Calculated properties

With transition-state theory on rev-vdW-DF2//r2SCAN+rVV10, we obtain for the reaction MoO2Cl2 → MoO2Cl2* (between the inhibitors) at a full inhibitor layer of ethanethiol (bound by EtSH → C2H5S* + ½ H2; 5.9 per nm²) on bare molybdenum(110) (at a gas pressure of 10 Pa, in a 1.54 nm² simulation cell) (remark: not checked against measurements; from a constrained structure, not a true saddle; the adsorbed precursor is ionized, so this holds only at about one per cell; the inhibitors move aside, over an unknown barrier; the top may be a constrained point on the way into the layer; with estimated vibrations) an Arrhenius activation energy of the reaction from the adsorbed state at 400 °C of 1.08 eV and a log k (base 10, k in s⁻¹) for the surface reaction from the adsorbed state at 400 °C of 4.1.
With transition-state theory on rev-vdW-DF2//r2SCAN+rVV10, we obtain for the reaction TaCl5 → TaCl4* + Cl* on bare copper(111) (at a gas pressure of 10 Pa, in a 0.88 nm² simulation cell) (remark: this method missed its lab check on sticking probabilities) an Arrhenius activation energy of the reaction from the adsorbed state at 250 °C of 0.23 eV, a log k (base 10, k in s⁻¹) for the surface reaction from the adsorbed state at 250 °C of 10.2, a log10 of the backward rate constant (s⁻¹) at 250 °C of 7.2 and a log10(forward TOF / s⁻¹) at 250 °C, without the back reaction of 4.1.
Calculations on the reaction OH* + PhSH → SPh* + H2O (PhSH = benzenethiol) on methylated amorphous SiO2 with 2.8 Si-CH3/nm² and 1.4 OH/nm² (model of SiOCH) (at a gas pressure of 10 Pa, in a 1.45 nm² simulation cell) with transition-state theory on optB88-vdW//r2SCAN+rVV10 (remark: r2SCAN+rVV10 missed its lab check on sticking probabilities; one patch of a glass that a learned potential made; the slab may have a lower form) yield an Arrhenius activation energy of the reaction from the adsorbed state at 250 °C of 1.88 eV, a log k (base 10, k in s⁻¹) for the surface reaction from the adsorbed state at 250 °C of -6.3, a log10 of the backward rate constant (s⁻¹) at 250 °C of 3.4 and a log10 of the reactive uptake coefficient at 250 °C of -14.5.
With transition-state theory on optB88-vdW//r2SCAN+rVV10, we obtain for the reaction MoF6 → MoF5* + F* at a full inhibitor layer of acetic acid (bound by AcOH + NH2* → C2H3O2* + NH3; 4.3 per nm²), less one molecule per cell, on amorphous Si3N4 with surface densities of 4.3 NH2 and 4.3 NH per nm² (at a gas pressure of 10 Pa, in a 1.16 nm² simulation cell) (remark: not checked against measurements; its edge-sharing tetrahedra may be unusually reactive; one patch of a glass that a learned potential made; the slab has a lower form; with estimated vibrations) an Arrhenius activation energy of the reaction from the adsorbed state at 400 °C of 0.62 eV, a log k (base 10, k in s⁻¹) for the surface reaction from the adsorbed state at 400 °C of 8.1, a log10 of the backward rate constant (s⁻¹) at 400 °C of 5.4 and a log10(forward TOF / s⁻¹) at 400 °C, without the back reaction of 0.7.
With transition-state theory on r2SCAN+rVV10, we obtain for the reaction O-H* + MoO2Cl2 → O-MoO2Cl* + HCl at a full inhibitor layer of butanethiol (bound by BuSH + OH* → C4H9S* + H2O; 3.0 per nm²), less one molecule per cell, on m-ZrO2(-111) hydroxylated with 4.5 bridging OH nm⁻² (at a gas pressure of 10 Pa, in a 1.33 nm² simulation cell) (remark: not checked against measurements; from a constrained structure, not a true saddle; the products lie above the transition state; with estimated vibrations) an Arrhenius activation energy of the reaction from the adsorbed state at 400 °C of 1.43 eV, a log10 of the attempt frequency for reaction from the adsorbed state in s⁻¹ at 400 °C of 13.2, a log k (base 10, k in s⁻¹) for the surface reaction from the adsorbed state at 400 °C of 2.5 and a log10 of the reactive uptake coefficient at 400 °C of 0.0.
With transition-state theory on rev-vdW-DF2//r2SCAN+rVV10, we obtain for the reaction Ru(tmm)(CO)3 → Ru(tmm)(CO)2* + CO* (Ru(tmm)(CO)3 = tricarbonyl(trimethylenemethane)ruthenium) at a full inhibitor layer of CF3COOH (bound by CF3COOH → C2O2F3* + ½ H2; 5.6 per nm²) on bare TiN(100) (1.78 nm² cell, gas at 10 Pa) (remark: not checked against measurements; from a constrained structure, not a true saddle; its electronic state is in doubt; with estimated vibrations) an Arrhenius activation energy of the reaction from the adsorbed state at 250 °C of 6.08 eV and a log k (base 10, k in s⁻¹) for the surface reaction from the adsorbed state at 250 °C of -47.3.
With transition-state theory on optB88-vdW//r2SCAN+rVV10, we obtain for the reaction Hf(OiPr)4 → Hf(OiPr)3* + OiPr* (Hf(OiPr)4 = tetraisopropoxohafnium) at a full inhibitor layer of butanethiol (bound by BuSH → C4H9* + S* + ½ H2; 2.7 per nm²) on bare tungsten(110) (at a gas pressure of 10 Pa, in a 1.48 nm² simulation cell) (remark: not checked against measurements; an unconfirmed saddle; its electronic state is in doubt; the inhibitors move aside, over an unknown barrier; with estimated vibrations) an Arrhenius activation energy of the reaction from the adsorbed state at 250 °C of 0.87 eV, a log k (base 10, k in s⁻¹) for the surface reaction from the adsorbed state at 250 °C of 1.9 and a log10(forward TOF / s⁻¹) at 250 °C, without the back reaction of -2.1.
Calculations on the reaction Ru(tmm)(CO)3 → Ru(CO)3* + tmm* (Ru(tmm)(CO)3 = tricarbonyl(trimethylenemethane)ruthenium) at a full inhibitor layer of butanethiol (bound by BuSH → C4H9S* + H*; 5.1 per nm²) on bare C54-TiSi2(001) (1.57 nm² cell, gas at 10 Pa) with transition-state theory on optB88-vdW//r2SCAN+rVV10 (remark: not checked against measurements; a surface atom is drawn up, over an unknown barrier; from a constrained structure, not a true saddle; its electronic state is in doubt; other bonds change too; the slab has a lower form; with estimated vibrations) yield an Arrhenius activation energy of the reaction from the adsorbed state at 250 °C of 3.40 eV, a log k (base 10, k in s⁻¹) for the surface reaction from the adsorbed state at 250 °C of -21.3 and a log10 of the reactive uptake coefficient at 250 °C of -34.5.
With transition-state theory on optB88-vdW//r2SCAN+rVV10, we obtain for the reaction Hf(NMe2)4 → C8H23HfN4* + H* (by C-H scission; Hf(NMe2)4 = tetrakis(dimethylamido)hafnium) on bare ruthenium(0001) (at a gas pressure of 10 Pa, in a 1.01 nm² simulation cell) (remark: r2SCAN+rVV10 missed its lab check on sticking probabilities; crowded by its periodic images) an Arrhenius activation energy of the reaction from the adsorbed state at 250 °C of 0.38 eV, a log k (base 10, k in s⁻¹) for the surface reaction from the adsorbed state at 250 °C of 9.5, a log10 of the backward rate constant (s⁻¹) at 250 °C of 5.0 and a log10 of the reactive uptake coefficient at 250 °C of 0.0.
Calculations on the reaction [C6H5S]* + HfCl4 → Cl* + [C6H5S]HfCl3 at a full inhibitor layer of benzenethiol (bound by PhSH + OH* → C6H5S* + H2O; 4.2 per nm²) on amorphous HfO2 surface with an OH density of 6.7 nm⁻² (at a gas pressure of 10 Pa, in a 1.19 nm² simulation cell) with transition-state theory on optB88-vdW//r2SCAN+rVV10 (remark: not checked against measurements; one patch of a glass that a learned potential made; other bonds change too; with estimated vibrations) yield an Arrhenius activation energy of the reaction from the adsorbed state at 250 °C of 0.68 eV, a log k (base 10, k in s⁻¹) for the surface reaction from the adsorbed state at 250 °C of 6.6 and a log10 of the reactive uptake coefficient at 250 °C of -7.2.
Calculations on the reaction N-H* + Hf(OtBu)4 → N-Hf(OtBu)3* + tBuOH (Hf(OtBu)4 = tetrakis(tert-butoxo)hafnium) on NH2/NH3-terminated AlN(0001), with NH2 on 3/4 and NH3 on 1/4 of the topmost Al atoms (at a gas pressure of 10 Pa, in a 1.00 nm² simulation cell) with transition-state theory on optB88-vdW//r2SCAN+rVV10 (remark: r2SCAN+rVV10 missed its lab check on sticking probabilities; crowded by its periodic images; the polar slab has an unscreened field) yield an Arrhenius activation energy of the reaction from the adsorbed state at 250 °C of 1.10 eV, a log k (base 10, k in s⁻¹) for the surface reaction from the adsorbed state at 250 °C of -2.5, a log10 of the backward rate constant (s⁻¹) at 250 °C of 12.9 and a log10 of the reactive uptake coefficient at 250 °C of -8.5.
Calculations on the reaction MoCp2H2 → MoH2(C5H5)* + C5H5* (MoCp2H2 = bis(cyclopentadienyl)dihydridomolybdenum) on bare platinum(111) (at a gas pressure of 10 Pa, in a 1.07 nm² simulation cell) with transition-state theory on optB88-vdW//r2SCAN+rVV10 (remark: r2SCAN+rVV10 missed its lab check on sticking probabilities; a higher saddle may lie on the way; its electronic state is in doubt; the adsorbed molecule has a nearly broken bond; the path was followed in a higher electronic state) yield an Arrhenius activation energy of the reaction from the adsorbed state at 250 °C of 0.31 eV and a log k (base 10, k in s⁻¹) for the surface reaction from the adsorbed state at 250 °C of 10.7.
With transition-state theory on HSE06-D3(BJ)//r2SCAN+rVV10, we obtain for the reaction [C6H6N]* + Mo(CO)6 → [C6H6N]Mo(CO)5* + CO at a full inhibitor layer of aniline (bound by aniline + OH* → C6H6N* + H2O; 4.5 per nm²) on amorphous Al2O3 surface with an OH density of 7.2 nm⁻² (at a gas pressure of 10 Pa, in a 1.11 nm² simulation cell) (remark: not checked against measurements; from a constrained structure, not a true saddle; one patch of a glass that a learned potential made; the slab has a lower form; with estimated vibrations) an Arrhenius activation energy of the reaction from the adsorbed state at 250 °C of 6.43 eV, a log k (base 10, k in s⁻¹) for the surface reaction from the adsorbed state at 250 °C of -49.7 and a log10 of the reactive uptake coefficient at 250 °C of -63.4.
With transition-state theory on HSE06-D3(BJ)//r2SCAN+rVV10, we obtain for the reaction O-H* + HfCl4 → O-HfCl3* + HCl at a full inhibitor layer of (dimethylamino)trimethylsilane (bound by SiMe3(NMe2) + H* → SiC3H9* + C2H7N; 3.4 per nm²) on amorphous InGaZnO4 surface with an OH density of 6.9 nm⁻² (at a gas pressure of 10 Pa, in a 1.16 nm² simulation cell) (remark: not checked against measurements; from a constrained structure, not a true saddle; one patch of a glass that a learned potential made; the slab has a lower form; the true top may be higher; with estimated vibrations) an Arrhenius activation energy of the reaction from the adsorbed state at 250 °C of 1.55 eV, a log k (base 10, k in s⁻¹) for the surface reaction from the adsorbed state at 250 °C of -4.4 and a log10 of the reactive uptake coefficient at 250 °C of -17.4.
With transition-state theory on ωB97M-V//r2SCAN+rVV10, we obtain for the reaction O-H* + HfCp2Me2 → O-Hf(C5H5)2Me* + CH4 (HfCp2Me2 = bis(cyclopentadienyl)dimethylhafnium) on amorphous Ta2O5 surface with an OH density of 4.7 nm⁻² (at a gas pressure of 10 Pa, in a 1.27 nm² simulation cell) (remark: r2SCAN+rVV10 missed its lab check on sticking probabilities; one patch of a glass that a learned potential made; the saddle covers only part of the step; the slab has a lower form) an Arrhenius activation energy of the reaction from the adsorbed state at 250 °C of 0.47 eV, a log k (base 10, k in s⁻¹) for the surface reaction from the adsorbed state at 250 °C of 7.9, a log10 of the backward rate constant (s⁻¹) at 250 °C of -10.8 and a log10 of the reactive uptake coefficient at 250 °C of 0.0.
With transition-state theory on HSE06-D3(BJ)//r2SCAN+rVV10, we obtain for the reaction O-H* + HfCpCl3 → O-Hf(C5H5)Cl2* + HCl (HfCpCl3 = trichloro(cyclopentadienyl)hafnium) on amorphous TiO2 with 4.1 OH per nm² (1.46 nm² cell, gas at 10 Pa) (remark: r2SCAN+rVV10 missed its lab check on sticking probabilities; one patch of a glass that a learned potential made; with estimated vibrations) an Arrhenius activation energy of the reaction from the adsorbed state at 250 °C of 0.56 eV, a log k (base 10, k in s⁻¹) for the surface reaction from the adsorbed state at 250 °C of 7.7, a log10 of the backward rate constant (s⁻¹) at 250 °C of 11.2 and a log10 of the reactive uptake coefficient at 250 °C of 0.0.
Calculations on the reaction C4H9S* + H2O → BuSH + OH* at a full inhibitor layer of butanethiol (bound by BuSH + OH* → C4H9S* + H2O; 5.6 per nm²) on Cu2O(100) with 5.6 bridging OH per nm² (a model of copper's native oxide) (1.43 nm² cell, gas at 10 Pa) with transition-state theory on ωB97M-V//r2SCAN+rVV10 (remark: r2SCAN+rVV10 missed its lab check on layers' densities and losses) yield an Arrhenius activation energy of the reaction from the adsorbed state at 250 °C of 2.31 eV, a log k (base 10, k in s⁻¹) for the surface reaction from the adsorbed state at 250 °C of -12.5 and a log10 of the reactive uptake coefficient at 250 °C of -25.3.
Calculations on the reaction O-H* + MoO2Cl2 → O-MoO2Cl* + HCl at a full inhibitor layer of acetic acid (bound by AcOH + OH* → C2H3O2* + H2O; 5.7 per nm²), less one molecule per cell, on wurtzite CoO(0001) with 5.7 bridging OH per nm² (a model of cobalt's native oxide) (1.40 nm² cell, gas at 10 Pa) with transition-state theory on HSE06-D3(BJ)//r2SCAN+rVV10 (remark: not checked against measurements; a higher saddle may lie on the way; with estimated vibrations) yield an Arrhenius activation energy of the reaction from the adsorbed state at 400 °C of 0.83 eV, a log k (base 10, k in s⁻¹) for the surface reaction from the adsorbed state at 400 °C of 7.0, a log10 of the backward rate constant (s⁻¹) at 400 °C of 9.5 and a log10 of the reactive uptake coefficient at 400 °C of 0.0.
Calculations on the reaction O-H* + MoO2Cl2 → O-MoO2Cl* + HCl on a-MoO3 with 4.1 OH/nm² (Mo native oxide model) (at a gas pressure of 10 Pa, in a 1.46 nm² simulation cell) with transition-state theory on HSE06-D3(BJ)//r2SCAN+rVV10 (remark: r2SCAN+rVV10 missed its lab check on sticking probabilities; an upper limit; from a constrained structure, not a true saddle; one patch of a glass that a learned potential made; with estimated vibrations) yield an Arrhenius activation energy of the reaction from the adsorbed state at 250 °C of 1.07 eV, a log k (base 10, k in s⁻¹) for the surface reaction from the adsorbed state at 250 °C of 2.8 and a log10 of the reactive uptake coefficient at 250 °C of -7.9.